DFT results

CdZnTiSe4 (I-4, #82) | PBEsol | hole effective mass (harmonic mean over directions): 0.698 m₀
YAuO2 (P63/mmc, #194), +1% biaxial strain in the (0001) plane | HSE06@PBE | calculated lowest direct bandgap: 3.423 eV
Au2HgSiSe4 (I-42m, #121) | MACE-MPA-0 (machine-learned potential) (remark: without LO-TO splitting) | highest-frequency Γ mode without LO–TO splitting: 335 cm⁻¹
C16Co3CrNO14 (P21/m, #11), at 2 GPa | r2SCAN+rVV10 | unit-cell parameter a: 8.325 Å | cell length b: 10.09 Å | c-axis length: 11.07 Å | ρ: 2.354 g cm⁻³ | mean distance to the closest neighbouring atom: 1.222 Å | d_min(Co–first shell): 1.747 Å
CsRbNiC2 (P-6m2) | PBEsol (remark: without LO-TO splitting) | highest-frequency Γ mode without LO–TO splitting: 1752 cm⁻¹
PuBi (Fm-3m) | MACE-MPA-0 (machine-learned potential) | enthalpy of formation: -0.5 eV per atom; vs lab value: formation enthalpy = -0.60631 eV/atom (298 K)
ordered MgPbP1.5As0.5 (C2, #5) | PET-MAD-S 1.6 (machine-learned potential) | Voigt–Reuss–Hill shear modulus: 22.53 GPa | VRH Young's modulus: 59.19 GPa | Poisson's ratio (Hill): 0.314 | longitudinal acoustic velocity (polycrystalline average): 4.154 km/s | polycrystalline transverse sound velocity: 2.165 km/s | Debye temperature from elastic wave velocities: 239.7 K
Co3GaC (Pm-3m, #221) | PBEsol | atomic volume: 10 Å^3/atom
Zr2Pd2InP (I-42d, #122) | PET-OMAD-S (machine-learned potential) | enthalpy of formation: -0.7 eV per atom
PtCo2Pd (P3m1, #156) | EAM (force field) | Voigt–Reuss–Hill shear modulus: 63.42 GPa | VRH Young's modulus: 173.4 GPa | elastic stiffness coefficient c11: 315.0 GPa | elastic stiffness coefficient c12: 195.7 GPa | elastic stiffness coefficient c13: 156.1 GPa | elastic stiffness coefficient c33: 319.0 GPa
Fe2Rh3Pt2 (C2/m, #12) | PET-OMat-S (machine-learned potential) (remark: not the ground state) | B0: 117 GPa
UAgSn (P63/mmc, #194) | WC | density of states N(E) averaged over approximately EF ± 0.2 eV: 1.376 states/eV per atom | spin polarization around the Fermi energy: 44.58 % | largest single-site spin moment (m_max): 2.250 Bohr magnetons
RbLiCuP (P21/m, #11) | r2SCAN | enthalpy of formation: -0.5 eV per atom
InBN2 (R3m, #160) | optB88-vdW | average electron effective mass: 0.16 m₀
Bi3SbV4O16 (P2, #3), -1.6% biaxial strain in the (100) plane | HSE06 | calculated band gap: 3.0 eV
Pt5SnSb (P4/mmm, #123), at 3 GPa | r2SCAN | relative change in volume ΔV/V0: -1.454 %
BaHfPb2O6 (F-43m, #216) | GAM | enthalpy of formation: -1.8 eV per atom
4H-silver | PBEsol+SOC | density of states N(E) averaged over approximately EF ± 0.2 eV: 0.279 states/eV per atom | mean Fermi velocity ⟨vF⟩: 13.48 10⁵ m/s
layered lithium chromium oxide, spins ferromagnetic | PBE0 | calculated band gap: 4.9 eV
LiCuVF6 (P312, #149) | PBEsol | enthalpy of formation: -2.5 eV per atom
RbCuF6 (R-3, #148), on the lattice of CsCuF6 | HSE06 | Voigt–Reuss–Hill shear modulus: 2.29 GPa | VRH Young's modulus: 5.98 GPa | elastic stiffness coefficient c11: 8.15 GPa | elastic stiffness coefficient c12: 2.63 GPa | elastic stiffness coefficient c13: 3.71 GPa | elastic stiffness coefficient c33: 10.20 GPa
Cu2MgGeSe4 (I-4, #82) | r2SCAN | hole effective mass (harmonic mean over directions): 0.296 m₀
Fe4Pt3Co (C2/m, #12) | PET-OMat-S (machine-learned potential) | min. optical phonon freq. at Γ (imag. as negative): 69.66 cm⁻¹
C14H24Ge2 (C2/m) | r2SCAN+rVV10 (remark: doubtful) | hole effective mass (harmonic mean over directions): 2.580 m₀